Calculated properties

ZnRh4Y3 [R-3m, rhombohedral] | r²SCAN | elastic constant (C11): 181 GPa | elastic constant (C12): 103 GPa | elastic constant (C13): 92.4 GPa | elastic constant (C33): 187 GPa | elastic constant (C44): 35.5 GPa | elastic constant (C14): 1.9 GPa
PdCu4Ga4 [I4/mmm] | r²SCAN | width of hyperbolic range: 0.00 eV | mean interband ε2 from 800 to 2500 nm: 32
PaLi3I2Cl6 [C2/m, monoclinic] | r2SCAN+rVV10 | hole mass (at 2° from a): 2.8 m_e | hole mass (along b): 13 m_e | hole mass (at 2° from the normal to the ab plane): 37 m_e
InNi6Mn [P4/mmm, tetragonal] | r²SCAN | colour CIELAB (L*): 84 | colour CIELAB (a*): 1 | colour CIELAB (b*): 4 | colour CIELAB (C*): 4
SnFeMgLaO6 [Pc, monoclinic] | r2SCAN+U | bulk over shear modulus: 2.19 | longitudinal sound speed: 6.76 km/s | transverse sound speed: 3.60 km/s | mean sound speed: 4.03 km/s | Debye temperature: 526 K | minimum lattice thermal conductivity: 1.5 W/(m K)
Al5Ni2Mn [I4/mmm, tetragonal] | r²SCAN | log moment slope with log volume: 1.62 | hydrostatic bulk modulus: 127 GPa
MoTlNa2F6 [P2_1/c, monoclinic] | r2SCAN+U | energy above hull: 46 meV/atom | density: 4.89 g/cm³ | formation energy with spin-orbit coupling: -2.692 eV/atom
SnTi3B [Pm-3m, cubic], 119Sn Mössbauer spectrum | r²SCAN | isomer shift against CaSnO3 or SnO2 (Sn): 1.52 mm/s | quadrupole splitting (Sn): 0.00 mm/s
FrTl3Cl4 [Cmmm] | r2SCAN+rVV10 | formation energy: -1.42 eV/atom
RhAg2LiBr6 [R3, rhombohedral] | r2SCAN+rVV10 | electron density of states mass: 9.0 m_e | effective density of conduction states at 300 K: 6.7e+20 per cm³ | distance to the next conduction band: 0.08 eV | hole mass: 2.1 m_e | hole density of states mass: 5.4 m_e | effective density of valence states at 300 K: 3.1e+20 per cm³
V2CP MAX phase | r²SCAN | resistivity times mean free path along worst axis: 13.6 ×10⁻¹⁶ Ω m²
AgLaCaSe3 [Cmcm, orthorhombic] | r2SCAN+rVV10 | mean Bader charge (Ag): 0.09 e | mean Bader charge (Ca): 1.54 e | mean Bader charge (La): 1.81 e | mean Bader charge (Se): -1.15 e